According to DFT (LDA), PbAs2S2Te2 (R-3m) has a lowest optical phonon at the zone centre (negative if imaginary) of 38.76 cm⁻¹. At the PW91 level, Al2Ge2O5 (P-3m1) shows a computed band gap of 0.00 eV. According to SevenNet-0+D3(BJ) (machine-learned potential), MoCrS4 (P-6m2) (+1.2% biaxial strain in the (0001) plane) has an energy relative to the unstrained cell of 3.272 meV/atom and a mean in-plane stress, positive in tension of 2.584 GPa. At the MACE-MPA-0 (machine-learned potential) level, HfCoNiSi2 (Cmme) shows a shear modulus (Hill average) of 85.72 GPa, a Young's modulus (Hill average) of 220.5 GPa, a highest zone-centre vibration of the computed cell of 477.1 cm⁻¹ and an energy relative to the Cccm order of -1.681 meV/atom.